DFT results

compound  symmetry  system  theory  calculated energy gap between occupied and unoccupied states [eV]
Al5In2Sb7  #119  V_Sb^{0} center (site 4 of 4), 28-atom simulation cell  DFT (r2SCAN)  0.000